First-principles data

ordered PbSe<sub>0.8</sub>Te<sub>0.2</sub> (R3m, No. 160) / DFT (r2SCAN) / theoretical bandgap 0.89 eV
orthorhombic barium silicide / hybrid DFT (HSE06) / theoretical bandgap 1.37 eV [expt.: band gap 1.3 eV (orthorhombic BaSi2 type, 300 K, indirect)]
CsKLaBiS<sub>4</sub> (P2/m, No. 10) / hybrid DFT (HSE06) / theoretical bandgap 2.71 eV
MgZn<sub>6</sub>Se<sub>5</sub>Te<sub>2</sub> (R3m, No. 160), +1.6% equibiaxial strain in (0001), other strain components zero / hybrid DFT (HSE06) / theoretical bandgap 1.27 eV